Formula	Case	Method	Remark	Areal density of contacts from the film's Zr to the electrode's O [per nm²]	Shortest length of contacts from the film's Zr to the electrode's O [Å]	Mean length of contacts from the film's Zr to the electrode's O [Å]	Areal density of contacts from the film's Zr to the electrode's Ru [per nm²]	Shortest length of contacts from the film's Zr to the electrode's Ru [Å]	Mean length of contacts from the film's Zr to the electrode's Ru [Å]
a shorted capacitor of polar (Pca21) Hf0.5Zr0.5O2 (001) between O-ended RuO2(100) electrodes	8 cation planes thick, ordered alloy, rutile RuO2 strained to fit the film, abrupt single-domain model, polarization counted from cubic fluorite, with 1/2 H added for each outermost cation at its top interface, polarized toward the top interface, at the interface that the polarization points away from	r²SCAN+rVV10	not checked against measurements; an electrode reconstructed; the film reconstructed here	5.0	2.14	2.32	7.6	2.93	3.36